Compound	Case	Method	Remark	Result
atomic H adsorbed on Ni-terminated δ-Ni2Si(100) (axes b < a < c) precovered with 11.5 Si per nm²	1.05 nm² cell	RPBE//rev-vdW-DF2	the same calculation in rev-vdW-DF2 missed its lab check on clean surfaces; the surface itself rearranges; the layer rearranges into a higher form than its reference, and a lower one may exist	formation energy E_f with respect to gaseous H2 -0.37 eV; ΔΔE_ads vs. clean surface (positive = weaker binding) -0.19 eV
Hf(CH3O)(MeCp)2(CH3)(NH) adsorbed on Hf/N-terminated HfN(100)	-	RPBE//rev-vdW-DF2	the same calculation in rev-vdW-DF2 missed its lab check; some starts fell apart, so it may be short-lived	formation energy (reference states: Hf(s), CH4(g), H2O(g), NH3(g), H2(g)) 13.33 eV
OOH on PF3-precovered Ru(0001) (2.9 PF3/nm²)	A = 1.02 nm²	rev-vdW-DF2	this method missed its lab check on clean surfaces; an adsorbed state may be short-lived	formation energy relative to H2O(g) and H2(g) 2.60 eV
O interstitial in amorphous In-Ga-Zn-O (In:Ga:Zn = 1:3:2)	at a site where it rests at charge 0 as a peroxide ion, with O bonded to Ga at 1.94 Å, Ga at 2.12 Å, and O bonded to Zn at 2.02 Å, Ga at 2.16 Å, Zn at 2.19 Å, Fermi level at the conduction band minimum, against ½O2	HISS	a learned potential made the glass; not checked against measurements, and a related check on crystals missed; one site in one model	defect formation energy E^f[X^q] for q = 0 1.01 eV; defect formation energy E^f[X^q] for q = -2 -3.22 eV
cyclo[CH2CHCHCHCHCH] adsorbed on the mixed Si/Ti termination of C54-TiSi2(131), axes labelled a < b < c	-	r2SCAN+rVV10//rev-vdW-DF2	the same calculation in rev-vdW-DF2 missed its lab check	formation energy relative to CH4(g) and H2(g) 5.87 eV
nitrogen substituting for oxygen near the interface of amorphous Al2O3 on amorphous In3GaZn2O8	0.1 Å into the amorphous In3GaZn2O8 from interface 1, at a site bonded to 1 Al + 1 Ga + 1 In, Fermi level at the VBM of amorphous In3GaZn2O8, against N2 molecules and O2 molecules	HISS	one site in one model; includes a wider rearrangement of the stack; not converged with the cell's size; its depth differs with its charge; not checked against measurements	E^f (q = +5) -7.19 eV
near-interface H interstitial at Al2O3 on Al0.25Ga0.75N(0001)	4.6 Å into a-Al2O3, interface 2 = N-face (000-1) Al0.25Ga0.75N in contact with Al2O3, 1 O bonding in the +1 charge state, 2 Al bonding in the -1 charge state, Fermi energy at the Al0.25Ga0.75N VBM, H2 molecules as reference	HSE06	one site in one model; its depth differs with its charge; not checked against measurements	E^f (q = +1) -2.46 eV
CCHCHCC adsorbed on (110)-oriented, Al/Co-terminated CoAl after predeposition of 13.2 Al atoms per nm²	A = 0.91 nm²	rev-vdW-DF2	this method missed its lab check on clean surfaces	formation energy relative to CH4(g) and H2(g) 6.70 eV
In on Si's site near the interface of amorphous SiO2 on amorphous InGaZnO4 (model 2)	1.6 Å into the amorphous SiO2 from interface 1, at a site bonded to 4 O, Fermi level at the VBM of amorphous InGaZnO4, against tetragonal In and Si	r2SCAN	one site in one model; not checked against measurements	E^f (q = -1) 7.04 eV
H_i defect in amorphous Sn-Zn oxide, cation ratio Sn:Zn = 2:1	site mean, EF set to the CBM, μ = ½E(H2)	r2SCAN	a learned potential made the glass; not checked against measurements; some of its traps are shallow in r2SCAN, and may ionise in a larger cell	defect formation energy E^f[X^q] for q = -1 0.63 eV
near-interfacial oxygen vacancy in the GeO2/Ge(111) system	d = 2.3 Å into a-GeO2 from interface 1, 2 Ge nearest neighbors, EF − EV(Ge) = 0, O2-molecule chemical potential	r2SCAN	one site in one model; not checked against measurements	E^f (q = +2) 4.69 eV; E^f (q = +1) 4.08 eV; E^f (q = 0) 3.01 eV
a Si vacancy near the interface of Al2O3 on 4H-SiC(0001)	0.8 Å into the 4H-SiC from interface 1, the Si face, (0001), of 4H-SiC against Al2O3, at a site bonded to 3 C + 1 O, Fermi level at the VBM of 4H-SiC, against Si	HSE06	one site in one model; the defect moves or rebonds away from this site; not checked against measurements	E^f (q = +2) 3.90 eV; E^f (q = +1) 5.84 eV
O vacancy near the amorphous La2O3/amorphous HfO2 interface	d = 0.4 Å from interface 2 into a-HfO2, first shell 3 Hf / 1 La, EF = EV (a-La2O3), μ ref. O2 molecule	HISS	one site in one model; not converged with the cell's size; not checked against measurements	E^f (q = +1) 2.71 eV; E^f (q = -2) 16.49 eV
RhCl(PF3)/Rh(100)	-	r2SCAN+rVV10//rev-vdW-DF2	the same calculation in rev-vdW-DF2 missed its lab check	formation energy (reference states: Rh(s), HCl(g), HF(g), PH3(g), H2(g)) -4.19 eV
substitutional Hf_Si near the interface of HfO2 with an Si(001) substrate	1.3 Å into the Si from interface 2, the lower (001) face of Si against HfO2, at a site bonded to 4 Si, Fermi level at the VBM of Si, against hcp Hf and Si	r2SCAN	one site in one model; includes a wider rearrangement of the stack; its depth differs with its charge; not checked against measurements	E^f (q = +1) 1.95 eV
CF3C(O)CO_ads on iridium (100)	-	RPBE//rev-vdW-DF2	the same calculation in rev-vdW-DF2 missed its lab check	formation energy relative to H2O(g), CH4(g), HF(g) and H2(g) 7.24 eV
interstitial H near the interface of Al2SiO5 on GaN(0001)	2.8 Å into the amorphous Al2SiO5 from interface 2, the N face, (000-1), of GaN against Al2SiO5, bonded to 1 O at charge +1, bonded to 1 Al at charge -1, Fermi level at the VBM of GaN, against H2 molecules	r2SCAN	one site in one model; its depth differs with its charge; not checked against measurements	E^f (q = -1) 2.52 eV
molecular O2 interstitial defect in amorphous GaZnO (Ga/Zn = 1/1)	located by a void, where at net charge 0 it sits as triplet molecular O2, one end forming a 2.36 Å Zn–O bond and the other O free of metal bonds, electron chemical potential at the CBM, referred to gaseous O2	DD-PBE0	a learned potential made the glass; not checked against measurements, and a related check on crystals missed; without dispersion; one site in one model	defect formation energy E^f[X^q] for q = 0 0.85 eV; defect formation energy E^f[X^q] for q = -1 -0.74 eV; defect formation energy E^f[X^q] for q = -2 -2.07 eV
interstitial O near the interface of ZrO2/SiO2 on Si(001)	0.6 Å into the Si from interface 1, the upper (001) face of Si against SiO2, bonded to 2 Si at charge 0, Fermi level at the VBM of Si, against O2 molecules	r2SCAN	one site in one model; the defect moves or rebonds away from this site; not converged with the cell's size; not checked against measurements	E^f (q = 0) -4.58 eV
TiI on Al(CH3)-covered, Al-terminated Al3Ti(110) (Al(CH3) coverage 5.7 nm⁻²)	A = 1.4 nm²	optB88-vdW//rev-vdW-DF2	the same calculation in rev-vdW-DF2 missed its lab check on clean surfaces; the layer rearranges into a lower form than its reference; the search may have missed a lower arrangement of the layer	formation energy with Ti(s), HI(g) and H2(g) as reference states -2.12 eV; ΔΔE_ads vs. clean surface (positive = weaker binding) -0.50 eV
O_C defect near the polar-face SiO2/4H-SiC interface	0.1 Å into the amorphous SiO2 from interface 2, the C face, (000-1), of 4H-SiC against SiO2, at a site bonded to 4 Si, Fermi level at the VBM of 4H-SiC, against O2 molecules and graphite	r2SCAN	one site in one model; not checked against measurements	E^f (q = +2) -3.19 eV; E^f (q = +1) -1.90 eV; E^f (q = 0) -0.42 eV
oxygen interstitial close to the amorphous HfO2/amorphous In2O3 interface	6.8 Å deep in amorphous In2O3 measured from interface 1, +2 state with 1 In and 2 O neighbours, -2 state with 4 In neighbours, EF = E_VBM of a-In2O3, relative to free O2 molecules	r2SCAN	one site in one model; the defect moves or rebonds away from this site; not checked against measurements	E^f (q = +1) 0.26 eV; E^f (q = 0) 0.73 eV
near-interface O interstitial at Al2O3 on GaN(0001)	2.2 Å into the GaN from interface 1, the Ga face, (0001), of GaN against Al2O3, bonded to 4 Ga at charge +2, bonded to 3 Ga at charge -2, Fermi level at the VBM of GaN, against O2 molecules	HSE06	one site in one model; not converged with the cell's size; not checked against measurements	E^f (q = -2) 6.63 eV
Al(C2H5)3F adsorbed on Al-terminated D023-ZrAl3(110)	-	RPBE//rev-vdW-DF2	the same calculation in rev-vdW-DF2 missed its lab check	ΔEf [Al(s), CH4(g), HF(g), H2(g) reference] 2.98 eV
chlorine substituting for oxygen in amorphous indium gallium oxide with In:Ga = 1:5	at an O site with original Ga–O bond lengths of 1.83, 1.95 and 1.95 Å, EF at the CBM, referenced to ½Cl2 and ½O2	HSE06	a learned potential made the glass; not checked against measurements; one site in one model; includes a lasting rearrangement of the glass	defect formation energy E^f[X^q] for q = +1 2.04 eV
SiH3SiH2SiH2 adsorbed on Si-terminated IrSi(011) (b < a < c) precovered with 7.6 Si nm⁻²	A = 1.57 nm²	RPBE//rev-vdW-DF2	the same calculation in rev-vdW-DF2 missed its lab check on clean surfaces	formation energy relative to SiH4(g) and H2(g) 0.08 eV
Al(N(CH3)2) adsorbed on Al/Cu-terminated η2-CuAl(001) (axes b < c < a)	-	r2SCAN+rVV10//rev-vdW-DF2	the same calculation in rev-vdW-DF2 missed its lab check	ΔEf [Al(s), CH4(g), NH3(g), H2(g) reference] 0.88 eV
Al(N(CH3)2)(dmap) adsorbed on Al/Cu-terminated θ-CuAl2(101)	dmap: 1-dimethylamino-2-propoxide	RPBE//rev-vdW-DF2	the same calculation in rev-vdW-DF2 missed its lab check	formation energy (reference states: Al(s), CH4(g), H2O(g), NH3(g), H2(g)) 6.26 eV
interstitial H near the interface of HfO2/SiO2 on Si(001)	6.5 Å into the Si from interface 1, the upper (001) face of Si against SiO2, bonded to 2 Si at charge +1, bonded to 1 Si at charge -1, Fermi level at the VBM of Si, against H2 molecules	HSE06	one site in one model; its depth differs with its charge; not checked against measurements	E^f (q = -1) 2.41 eV
a Ga vacancy near the interface of pseudomorphic Al0.25Ga0.75N on GaN(0001)	4.2 Å into the Al0.25Ga0.75N from interface 1, the Ga face, (0001), of GaN against Al0.25Ga0.75N, at a site bonded to 4 N, Fermi level at the VBM of GaN, against α-Ga	HISS	one site in one model; a hybrid's energy for a metal is a doubtful reference; not checked against measurements	E^f (q = 0) 8.12 eV; E^f (q = -1) 9.80 eV; E^f (q = -2) 12.00 eV; E^f (q = -3) 14.67 eV
oxygen interstitial close to the amorphous HfO2/amorphous Al2O3 interface	0.9 Å into the amorphous Al2O3 from interface 2, bonded to 2 O in charge +2 and to 2 Al + 2 Hf in charge -2, EF at the VBM of amorphous HfO2, vs. O2 molecules	HISS	one site in one model; its depth differs with its charge; not checked against measurements	E^f (q = +2) -1.35 eV; E^f (q = +1) 0.27 eV
CH3O on Cl/Mo(321) at an Cl precoverage of 7.2 atoms/nm²	A = 1.11 nm²	RPBE//rev-vdW-DF2	the same calculation in rev-vdW-DF2 missed its lab check on clean surfaces	energy of formation from CH4(g), H2O(g) and H2(g) 0.63 eV; ΔΔE_ads vs. clean surface (positive = weaker binding) 0.80 eV